{"compound": "magnesium monoxide", "space_group": "Fm-3m, #225", "system": "diffusion of Mg-site Ti via Mg vacancies, path: the lowest for long-range travel, charge 0", "method": "GGA-PBEsol", "remark": "not checked against measurements", "diffusion barrier [eV]": 2.95, "ΔVm (> 0 if the migration barrier rises under compression) [Å³]": 8.6, "dE_m/dε for in-plane biaxial strain, (001) plane (ε > 0 in tension, min. over orientations) [meV/%]": -159, "highest slope of migration energy vs. tensile biaxial strain in the (001) plane among hop orientations [meV/%]": -95, "smallest signed change in migration barrier per unit tensile strain over all orientations, uniaxial stress along [110] [meV/%]": -155, "maximum strain derivative of the migration barrier over orientations, uniaxial stress along [110] (tensile strain positive) [meV/%]": 6}
{"compound": "Nb2N", "space_group": "P-31m", "system": "Cu migration by the interstitial mechanism", "method": "HSE06 on r2SCAN geometries", "remark": "not checked against measurements; a hybrid on so coarse a k-mesh is unreliable in a metal", "Em in the (001) plane [eV]": 1.34}
{"compound": "dititanium nitride", "space_group": "P4₂/mnm, #136", "system": "vacancy-mediated Al diffusion, Ti-site substitutional–vacancy pair, vacancy also on the Ti site", "method": "PBEsol on r2SCAN geometries", "remark": "not checked against measurements; activation energies built on it missed their lab check", "migration barrier in all three dimensions [eV]": 2.37, "highest saddle-point energy for solute jumps, relative to the most stable solute–vacancy pair [eV]": 0.93}
{"compound": "Si2N2O", "space_group": "Cmc21", "system": "Cl migration by the interstitial mechanism, path: the lowest for long-range travel along one line, charge -1", "method": "HSE", "remark": "not checked against measurements", "diffusion barrier [eV]": 0.57, "ΔVm (> 0 if the migration barrier rises under compression) [Å³]": 1.8, "strain derivative of the migration barrier for biaxial strain in the (001) plane (tensile positive) [meV/%]": -106, "strain coefficient of the migration energy under uniaxial tension along [100] [meV/%]": -17}
{"compound": "copper dialuminide", "space_group": "I4/mcm, #140", "system": "vacancy-mediated Ni diffusion, Al-site substitutional–vacancy pair, vacancy also on the Al site", "method": "optB86b-vdW on r2SCAN geometries", "remark": "not checked against measurements; activation energies built on it missed their lab check", "Em in the (001) plane [eV]": 0.85, "Em (3D), upper bound [eV]": 0.88, "highest saddle-point energy for solute jumps, relative to the most stable solute–vacancy pair [eV]": 0.85}
{"compound": "diffusion of the interstitial O along the Σ3 (111)[1-10] symmetric tilt grain boundary in CsCl-type RhAl", "method": "GGA-PBEsol", "remark": "not checked against measurements", "migration activation energy Ea,m parallel to [1-10] [eV]": 0.26, "migration activation energy Ea,m parallel to [11-2] [eV]": 0.26, "lowest-direction migration energy relative to bulk [eV]": 0.01, "migration barrier in the easiest direction minus the bulk's, plus the segregation energy [eV]": -1.19}
{"compound": "adatom of silicon on the (010)-oriented surface of CrB-type LuSi terminated by lutetium atoms", "system": "unreconstructed surface, lowest-energy termination", "method": "RPBE", "remark": "the same calculation in r2SCAN missed its lab check on pure metals' adatoms; this ideal face wouldn't be stable in equilibrium", "barrier height for migration along the [001] direction [eV]": 1.12, "Em⊥, migration barrier perpendicular to the [001] direction [eV]": 1.92}
{"compound": "fluorite calcium difluoride", "system": "diffusion of F-site O via F vacancies, path: the lowest for long-range travel, charge 0", "method": "GGA-PBEsol", "remark": "not checked against measurements", "diffusion barrier [eV]": 1.00, "ΔVm (> 0 if the migration barrier rises under compression) [Å³]": 0.7, "dE_m/dε for in-plane biaxial strain, (001) plane (ε > 0 in tension, min. over orientations) [meV/%]": -77, "highest slope of migration energy vs. tensile biaxial strain in the (001) plane among hop orientations [meV/%]": 30, "smallest signed change in migration barrier per unit tensile strain over all orientations, uniaxial stress along [110] [meV/%]": -45, "maximum strain derivative of the migration barrier over orientations, uniaxial stress along [110] (tensile strain positive) [meV/%]": 8}
{"compound": "diffusion of the Al vacancy along the coincidence interface of NiAl(110) with Ta-terminated WC-type TaN(0001)", "system": "matched at 13:20 surface cells, rotated by 16.1°, TaN strained by 1.5% and -0.6%", "method": "GGA-PBEsol", "remark": "the same calculation in r2SCAN missed its lab check; an idealized interface; may depend on the cell's width", "migration activation energy Ea,m parallel to [001] [eV]": 2.39, "migration activation energy Ea,m parallel to [1-10] [eV]": 2.39, "lowest-direction migration energy relative to bulk [eV]": 0.49, "migration barrier in the easiest direction minus the bulk's, plus the segregation energy [eV]": -0.79}
{"compound": "adatom of rhodium on the (001)-oriented surface of MnP-type RhSi terminated by silicon atoms", "system": "unreconstructed surface, lowest-energy termination", "method": "RPBE", "remark": "the same calculation in r2SCAN missed its lab check on pure metals' adatoms; its lowest form is Si vacancy plus Si adatom plus Rh adatom; a lower path may exist; may depend on the cell's size; this ideal face wouldn't be stable in equilibrium", "Em⊥, migration barrier perpendicular to the [010] direction [eV]": 1.67, "activation energy for diffusion perpendicular to [010] (formation + migration), stoichiometric crystal at 300 °C [eV]": 1.83, "energy barrier for migration transverse to [010] from the lowest metastable minimum on the path [eV]": 1.44}
{"compound": "titanium diboride", "space_group": "P6/mmm, #191", "system": "interstitial Si diffusion", "method": "RPBE on r2SCAN geometries", "remark": "not checked against measurements", "Em in the (001) plane [eV]": 3.01, "Em (3D), upper bound [eV]": 3.29, "ΔE (true interstitial − most stable form, on a host atom's site) [eV]": 2.42, "migration barrier for purely interstitial diffusion, without occupying a host lattice site [eV]": 0.60}
{"compound": "the Ru vacancy on hcp Ru(10-12)", "system": "ideal cut, lowest-energy termination", "method": "GGA-PBEsol", "remark": "the same calculation in r2SCAN missed its lab check on pure metals' adatoms", "barrier height for migration along the [010] direction [eV]": 1.24, "Q (E_form + E_mig, diffusion ∥ [010]) [eV]": 2.11, "Em⊥, migration barrier perpendicular to the [010] direction [eV]": 2.38, "overall activation energy of diffusion transverse to [010] (formation and migration combined) [eV]": 3.25}